DFT results

rhombohedral CaAg2Ga in R-3m, #166 was studied in r2SCAN-L, where its N(E) within ~0.2 eV of E_F equals 0.384 states/eV per atom and its average band velocity magnitude at E_F equals 8.290 10⁵ m/s.
orthorhombic BaPtPdAl2(1 1 0) surface in Cmme, #67 (8.9 Å thick film) was studied in GGA-PBEsol, where its N(E) within ~0.2 eV of E_F equals 0.519 states/eV per atom.
A thin film exposing the (0001) face of Pt3Zn2 (≈11-Å-thick layer, film plane {111} in the underlying cubic frame, outermost Pt exchanged for Ir) was studied in HSE, where its N(E) within ~0.2 eV of E_F equals 0.591 states/eV per atom.
Within GGA-PBEsol, the (010) surface of MnCu2Zn6 in C2/m (5.7 Å film) (remark: not the ground state) is found to have a N(E) within ~0.2 eV of E_F of 0.495 states/eV per atom, a spin polarisation near the Fermi level of -24.89 % and a highest spin moment of any atom of 3.679 Bohr magnetons.
Within r2SCAN+D3(BJ)-ATM, tetragonal Ba3Mg4La(1 1 0) surface in P4/mmm, #123 (14.6 Å thick film) is found to have a N(E) within ~0.2 eV of E_F of 1.065 states/eV per atom.
orthorhombic ZrAgAl(1 0 0) surface in Cmcm, #63 (9.3 Å thick film) was studied in r2SCAN+SOC, where its N(E) within ~0.2 eV of E_F equals 0.506 states/eV per atom.
trigonal PdNiIn3 in P-3m1, #164 was studied in DFT-LDA, where its N(E) within ~0.2 eV of E_F equals 0.326 states/eV per atom.
tetragonal BaSr2Zn(1 1 0) surface in P4/mmm, #123 (11.2 Å thick film) was studied in HSE, where its N(E) within ~0.2 eV of E_F equals 1.053 states/eV per atom.
tetragonal Sc5SnBi4(1 1 0) surface in I4/m, #87 (13.2 Å thick film) was studied in GGA-PBEsol, where its N(E) within ~0.2 eV of E_F equals 0.421 states/eV per atom.
Within r²SCAN, monoclinic Sc3Te2S2 in C2/m, #12 is found to have a N(E) within ~0.2 eV of E_F of 0.307 states/eV per atom.
Within optB86b-vdW, tetragonal ScAu4 in I4/m, #87 is found to have a N(E) within ~0.2 eV of E_F of 0.289 states/eV per atom.
Within r2SCAN+rVV10, monoclinic Ca2AgCu2(1 0 0) surface in C2/c, #15 (14.2 Å thick film) is found to have a N(E) within ~0.2 eV of E_F of 0.457 states/eV per atom.